First-principles data

Crystal  Case  Method  Remark  Result
2H-MoS2 (P63/mmc) with Sn on 4.17% of the Mo sites (7.7×10²⁰ cm⁻³)  bulk layered crystal, periodic array of neutral dopants, at the undoped r2SCAN+rVV10 lattice, site symmetry mm2, no spin-orbit coupling  TASK on r²SCAN+rVV10 geometries  not checked against measurements; another form is close in energy, and other methods may prefer it; its carriers are neither clearly free nor bound  magnetic moment per dopant 1.99 μB; magnetic moment on Sn 0.04 μB; magnetic moment on Sn's neighbors 0.00 μB
Zn₂SnO₄ (P₄₁₂₂) doped with 3.1×10^21 cm^-3 Mo on Sn sites (25% substitution)  periodic array of neutral dopants, at the undoped r2SCAN lattice, no spin-orbit coupling  LAK on r²SCAN geometries  not checked against measurements  magnetic moment per dopant 2 μB; magnetic moment on Mo 1.71 μB; magnetic moment on Mo's neighbors 0.08 μB
GaN:Pb (P63mc, [Pb] = 1.2×10²¹ cm⁻³, 2.78% of Ga sites)  periodic array of neutral dopants, at the undoped r2SCAN lattice, no spin-orbit coupling  HSE06 on r²SCAN geometries  not checked against measurements  magnetic moment per dopant 1 μB; magnetic moment on Pb 0.22 μB; magnetic moment on Pb's neighbors 0.59 μB
monoclinic β-Ga₂O₃ (C2/m) with 2.5% of the Ga atoms replaced by Ta (9.5×10²⁰ cm⁻³)  periodic array of neutral dopants, site beside 6 O, at the undoped r2SCAN lattice, site symmetry m, no spin-orbit coupling  LAK on r²SCAN geometries  not checked against measurements  magnetic moment per dopant 0.99 μB; magnetic moment on Ta 0.72 μB; magnetic moment on Ta's neighbors 0.01 μB
2H-MoTe₂ (space group P63/mmc) doped with 1.6×10²¹ cm⁻³ bromine occupying 6.25% of the tellurium sites  bulk layered crystal, periodic array of neutral dopants, at the undoped r2SCAN+rVV10 lattice, site symmetry m, no spin-orbit coupling  HSE06 on r²SCAN+rVV10 geometries  not checked against measurements; another form is close in energy, and other methods may prefer it  magnetic moment per dopant 1 μB; magnetic moment on Br 0.01 μB; magnetic moment on Br's neighbors 1.48 μB
heavily Ce-doped α-Ga₂O₃ (R-3c), [Ce] = 6.5×10²⁰ cm⁻³ (1.56% of Ga sites)  periodic array of neutral dopants, at the undoped r2SCAN lattice, no spin-orbit coupling  TASK on r²SCAN geometries  not checked against measurements; dopant states pin the Fermi level, so the carrier count is an estimate  magnetic moment per dopant 0.92 μB; magnetic moment on Ce 0.86 μB; magnetic moment on Ce's neighbors -0.04 μB
N-doped γ-InSe (space group R3m), 2% N on the Se sublattice, 3.4×10²⁰ cm⁻³  bulk layered crystal, periodic array of neutral dopants, site beside 3 In (in its layer's lower half, along z), at the undoped r2SCAN+rVV10 lattice, site symmetry 3m, no spin-orbit coupling  TASK on r²SCAN+rVV10 geometries  not checked against measurements; another form is close in energy, and other methods may prefer it; its carriers are neither clearly free nor bound  magnetic moment per dopant 0.96 μB; magnetic moment on N 0.41 μB; magnetic moment on N's neighbors -0.01 μB
4H-SiC (P63mc) with Mg on 2.78% of the Si sites (1.3×10²¹ cm⁻³)  periodic array of neutral dopants, site beside 4 C (quasi-cubic), at the undoped r2SCAN lattice, site symmetry 3m, no spin-orbit coupling  r2SCAN  not checked against measurements; another form is close in energy, and other methods may prefer it  magnetic moment per dopant 2 μB; magnetic moment on Mg 0.06 μB; magnetic moment on Mg's neighbors 0.73 μB
SiGe (F-43m) at a substitutional Cd doping level of 3.7×10²⁰ cm⁻³ (Si-site dopant fraction x = 1.56%)  ordered alloy, periodic array of neutral dopants, at the undoped r2SCAN lattice, no spin-orbit coupling  LAK on r²SCAN geometries  not checked against measurements; its carriers are neither clearly free nor bound  magnetic moment per dopant 1.8 μB; magnetic moment on Cd 0.16 μB; magnetic moment on Cd's neighbors 0.44 μB
C-substituted AlAs (F-43m, Al-site dopant fraction 6.25%, dopant concentration 1.4×10²¹ cm⁻³)  periodic array of neutral dopants, at the undoped r2SCAN lattice, no spin-orbit coupling  LAK on r²SCAN geometries  not checked against measurements  magnetic moment per dopant 0.93 μB; magnetic moment on C 0.12 μB; magnetic moment on C's neighbors 0.19 μB
crystalline Si₃Ge (P-4m2) with 7.5×10²⁰ cm⁻³ of V impurities at 2.08% Si-site occupancy  ordered alloy, periodic array of neutral dopants, site beside 2 Si and 2 Ge, at the undoped r2SCAN lattice, site symmetry mm2, no spin-orbit coupling  LAK on r²SCAN geometries  not checked against measurements; another form is close in energy, and other methods may prefer it  magnetic moment per dopant 1 μB; magnetic moment on V 1.29 μB; magnetic moment on V's neighbors -0.19 μB
substitutionally V-doped HfS₂ (P-3m1, 4.17% of Hf sites, 6.2×10²⁰ cm⁻³)  bulk layered crystal, periodic array of neutral dopants, at the undoped r2SCAN+rVV10 lattice, no spin-orbit coupling  TASK on r²SCAN+rVV10 geometries  not checked against measurements  magnetic moment per dopant 1 μB; magnetic moment on V 1.35 μB; magnetic moment on V's neighbors -0.26 μB
2H-WS2 (P63/mmc) with F on 1% of the S sites (3.7×10²⁰ cm⁻³)  bulk layered crystal, periodic array of neutral dopants, at the undoped r2SCAN+rVV10 lattice, site symmetry m, no spin-orbit coupling  TASK on r²SCAN+rVV10 geometries  not checked against measurements; another form is close in energy, and other methods may prefer it  magnetic moment per dopant 1 μB; magnetic moment on F 0.04 μB; magnetic moment on F's neighbors 0.81 μB
2H-MoTe₂:Zr (P63/mmc, [Zr] = 5.4×10²⁰ cm⁻³, 4.17% of Mo sites)  bulk layered crystal, periodic array of neutral dopants, at the undoped r2SCAN+rVV10 lattice, site symmetry mm2, no spin-orbit coupling  r²SCAN on r²SCAN+rVV10 geometries  not checked against measurements; another form is close in energy, and other methods may prefer it; its carriers are neither clearly free nor bound  magnetic moment per dopant 1.97 μB; magnetic moment on Zr 0.10 μB; magnetic moment on Zr's neighbors -0.04 μB
Zn₂SnO₄ (P₄₁₂₂) containing 7.7×10²⁰ cm⁻³ substitutional Ce on Zn sites (3.12% site fraction)  periodic array of neutral dopants, site beside 4 O, at the undoped r2SCAN lattice, no spin-orbit coupling  r2SCAN  not checked against measurements; the relaxation didn't fully converge  magnetic moment per dopant 0.95 μB; magnetic moment on Ce 0.85 μB; magnetic moment on Ce's neighbors -0.03 μB
Fd-3m Si_(1−x)Zn_x with x = 1.56% (7.7×10²⁰ substitutional Zn atoms per cm³)  periodic array of neutral dopants, at the undoped r2SCAN lattice, no spin-orbit coupling  LAK on r²SCAN geometries  not checked against measurements; its carriers are neither clearly free nor bound  magnetic moment per dopant 0.90 μB; magnetic moment on Zn 0.08 μB; magnetic moment on Zn's neighbors 0.16 μB
4H-SiC (space group P6₃mc) with 1.56% of the Si atoms replaced by V (7.6×10²⁰ cm⁻³)  periodic array of neutral dopants, site beside 4 C (quasi-cubic), at the undoped r2SCAN lattice, site symmetry m, no spin-orbit coupling  HSE06 on r²SCAN geometries  not checked against measurements; another form is close in energy, and other methods may prefer it  magnetic moment per dopant 1 μB; magnetic moment on V 1.01 μB; magnetic moment on V's neighbors -0.09 μB
In-substituted ZnTe (F-43m, Zn-site dopant fraction 6.25%, dopant concentration 1.1×10²¹ cm⁻³)  periodic array of neutral dopants, at the undoped r2SCAN+rVV10 lattice, no spin-orbit coupling  LAK on r²SCAN geometries  not checked against measurements; its carriers are neither clearly free nor bound  magnetic moment per dopant 1 μB; magnetic moment on In 0.23 μB; magnetic moment on In's neighbors 0.42 μB
3C-SiC (space group F-43m) doped with 1.8×10²¹ cm⁻³ In occupying 3.7% of the C sites  periodic array of neutral dopants, at the undoped r2SCAN lattice, no spin-orbit coupling  HSE06 on r²SCAN geometries  not checked against measurements; unreliable, as the coarse k-mesh may polarize the carriers falsely; dopant states pin the Fermi level, so the carrier count is an estimate  magnetic moment per dopant 1.64 μB; magnetic moment on In 0.30 μB; magnetic moment on In's neighbors 0.28 μB
Ge (Fd-3m) with Mn on 1.56% of the Ge sites (6.8×10²⁰ cm⁻³)  periodic array of neutral dopants, at the undoped r2SCAN lattice, no spin-orbit coupling, conduction band edge taken at L  HSE06 on r²SCAN geometries  not checked against measurements; unreliable, as the coarse k-mesh may polarize the carriers falsely; its carriers are neither clearly free nor bound  magnetic moment per dopant 3 μB; magnetic moment on Mn 4.05 μB; magnetic moment on Mn's neighbors -0.48 μB
3C-SiC:Zn (F-43m, 1.56% of C sites, [Zn] = 7.6×10²⁰ cm⁻³)  periodic array of neutral dopants, at the undoped r2SCAN lattice, no spin-orbit coupling  r2SCAN  not checked against measurements  magnetic moment per dopant 2.02 μB; magnetic moment on Zn 0.39 μB; magnetic moment on Zn's neighbors 0.41 μB
crystalline Si₃Ge (P-4m2) with 2.5×10²⁰ cm⁻³ of N impurities at 0.694% Si-site occupancy  ordered alloy, periodic array of neutral dopants, site beside 4 Si, at the undoped r2SCAN lattice, site symmetry m, no spin-orbit coupling  LAK on r²SCAN geometries  not checked against measurements  magnetic moment per dopant 1 μB; magnetic moment on N 0.06 μB; magnetic moment on N's neighbors 0.26 μB
AlSb (F-43m) with Ge on 6.25% of the Al sites (1.1×10²¹ cm⁻³)  periodic array of neutral dopants, at the undoped r2SCAN+rVV10 lattice, no spin-orbit coupling  HSE06 on r²SCAN geometries  not checked against measurements; unreliable, as the coarse k-mesh may polarize the carriers falsely; its carriers are neither clearly free nor bound  magnetic moment per dopant 0.52 μB; magnetic moment on Ge 0.06 μB; magnetic moment on Ge's neighbors 0.17 μB